r2SCAN+rVV10 + harmonic transition-state theory on rescaled rev-vdW-DF2 geometries and vibrations gives fluorine ingress at the (100) face of molybdenum (1.3 F nm⁻², initial state: lowest-energy site ≤ 2.15 Å deep, final state: lowest-energy site 2.15–4.3 Å deep) (remark: not checked against measurements) a log₁₀ k (T = 200 °C, k in s⁻¹) of 3.7, a log₁₀ k (T = 300 °C, k in s⁻¹) of 5.2 and a log₁₀ k (T = 400 °C, k in s⁻¹) of 6.2. r²SCAN gives a Zn atom (bonded to 4 O; 2.59 Å from the defect) at an O vacancy holding one H (charge +1; as H on metal; the missing O was bonded to 2 Ga and 2 Zn; nearest metals Ga at 1.7 Å, Ga at 2.2 Å, Zn at 2.5 Å, Zn at 2.5 Å and Zn at 2.9 Å) in amorphous Ga-Zn mixed oxide with a molar Ga-to-Zn ratio of 2:1 (remark: not checked against measurements; a learned potential made the glass; without the cell's charged background, about 0.2 eV higher per unit of positive charge; with the core hole its sign may differ) a Zn 1s BE shift (initial state only) vs. mean Zn BE of the defect-free film of 0.13 eV and an initial-state Zn 1s core-level binding energy shift relative to the same atom in the defect-free structure of 0.17 eV. ωB97M-V//ωB97X-D3(BJ) gives the gas-phase abstraction Al(CH3CH(CH3)O)(CH3)2 + F -> Al(CH3CH(CH2)O)(CH3)2 + HF a heat of reaction ΔH at 298 K of -131.8 kJ/mol, a reaction free energy ΔG at 100 °C and 1 bar of -137.7 kJ/mol, a reaction free energy ΔG at 200 °C and 1 bar of -139.8 kJ/mol, a reaction free energy ΔG at 300 °C and 1 bar of -142.0 kJ/mol and a reaction free energy ΔG at 400 °C and 1 bar of -144.2 kJ/mol. harmonic transition-state theory on rev-vdW-DF2 predicts that the reaction TiCpCl3* → Ti(cyclo[CCHCHCHCH])Cl3* + H* on Si-terminated C54-TiSi2(111) precovered with 3.3 (Cp) per nm² (surface cell area 1.82 nm²) (remark: this method missed its lab check on clean surfaces' barriers; a lower path may have been missed; may be too fast, as any rise to the separated fragments isn't counted) has a 200 °C forward rate constant, log10(k/s⁻¹) of -5.0, a 300 °C forward rate constant, log10(k/s⁻¹) of -2.0, a 400 °C forward rate constant, log10(k/s⁻¹) of 0.0 and a log10(sr) at 300 °C, with sr the reactive sticking coefficient without blocking by the layer of -14.0. r2SCAN+rVV10 predicts that a surface C atom (bonded to 3 Si, and to C of the adsorbate; 0.1 Å above the adsorbate-free surface's top heavy atom) beside intact adsorbed acetylacetone (enol) on clean 4H-SiC (11-20) (θ = 0.93 nm⁻²) (remark: at best metastable, as a reacted form is lower) has a d_min(C–Si) of 1.84 Å, a longest C–Si bond of 2.00 Å and a C–C bond distance to the adsorbed species of 1.61 Å. harmonic transition-state theory on r2SCAN+rVV10//rev-vdW-DF2 gives (CH3)3CNH2* → CH3C(CH2)(CH3)NH2* + H* on Ru(0001) precovered with 7.9 NH/nm² (surface cell area 1.02 nm²) (remark: the same calculation in rev-vdW-DF2 missed its lab check on clean surfaces' barriers; the layer rearranges into a higher form than its reference, and a lower one may exist; may be too fast, as any rise to the separated fragments isn't counted) a 200 °C forward rate constant, log10(k/s⁻¹) of 5.5, a 300 °C forward rate constant, log10(k/s⁻¹) of 6.7 and a 400 °C forward rate constant, log10(k/s⁻¹) of 7.6. PBEsol on r2SCAN geometries gives a Mg-on-Al substitution in AlMo3 in Pm-3n, No. 223 (remark: not checked against measurements) a defect formation energy of dissolved Mg, chemical potentials fixed by bulk Mg and bulk Al of 1.87 eV. HSE06 on r2SCAN geometries gives an O atom (bonded to 1 In and 3 Zn at 1.95 to 2.13 Å) in amorphous In-Zn oxide (In:Zn = 1:5) (defect-free, quenched sample 3) (remark: such values missed their lab check; a learned potential made the glass; the sign means little, as η is near 1) a ¹⁷O quadrupolar coupling constant C_Q of -3.16 MHz.